Computed values

- BaSrRuNbO6 (F-43m), 1 + 1 superlattice: r2SCAN meta-GGA density of states within about 0.4 eV of the Fermi level 0.261 states/eV per atom, spin polarisation near the Fermi level -86.45 %, largest spin moment on one atom 0.794 μB
- cubic perovskite NbBaO3 (Pm-3m): HSE06 hybrid DFT density of states within about 0.4 eV of the Fermi level 0.212 states/eV per atom
- ordered Ag2In0.5Ga0.5 (C2/m), (2,2) superlattice: r²SCAN+SOC (remark: doubtful: the k-mesh, or the interpolation on it, may be too coarse) density of states within about 0.4 eV of the Fermi level 0.279 states/eV per atom
- Mo6Nb4TiTa (Cmmm), (1,1) superlattice: WC density of states within about 0.4 eV of the Fermi level 0.896 states/eV per atom
- L12 Co3Nb (Pm-3m): DFT-LDA density of states within about 0.4 eV of the Fermi level 1.151 states/eV per atom
- ordered Ta2.5Nb2.5Mn (Pmma), (2,2) superlattice: MS-PBEl density of states within about 0.4 eV of the Fermi level 0.960 states/eV per atom
- Li2LaYCu4P4 (P-3m1), 1 + 1 superlattice: mBEEF density of states within about 0.4 eV of the Fermi level 0.066 states/eV per atom
- Zr2CN (P4/mmm), (1,1) superlattice: DFT (PBEsol) density of states within about 0.4 eV of the Fermi level 0.255 states/eV per atom, shear modulus (Hill average) 184.5 GPa, Young's modulus (Hill average) 445.5 GPa, Poisson's ratio (Hill average) 0.207, longitudinal speed of sound in a polycrystal 8.419 km/s, transverse speed of sound in a polycrystal 5.115 km/s